Simulation summary

Compound  Symmetry  System  Theory  Remark  Net magnetic moment [μB per atom]
FeZn2  I4_1/amd  (0 0 1) slab, 16.3 Å film  HSE06  -  0.9
Hf4ZrCo5  P4/mmm  (1 1 0) slab, 8.8 Å film  HISS  -  0.4
YCrO4  I41/amd  -  r²SCAN  -  0.2
PrAsTe  Pnma  -  PBEsol  -  0.7
Mn3Sn2  R-3m  (10-11) slab, 17.8 Å film  PBEsol  not the ground state; doubtful: the cells may be in different spin or electronic states, so their differences needn't come from the stated change  0.4
manganese(II) fluorosulfate  P-3  -  r²SCAN+D3(BJ)  -  0.5
Al2V2O7  C2/c  (0 0 1) slab, 4.8 Å film  PBEsol  -  0.2
Ca2CrNbO6  P2_1/c  (0 1 0) slab, 5.5 Å film  r²SCAN  not the ground state  0.3
Mn2Fe5Al  I4/mmm  (1 0 0) slab, 5.8 Å film  HISS  -  2.7
β-nickel(II) pyrophosphate  -  -  vdW-DF-cx  not the ground state  0.4
Ni8P  I4/mmm  -  PBEsol  -  0.3
CaMnFeGe2  I-4m2  (1 0 0) slab, 7.7 Å film  HSE06  -  1.2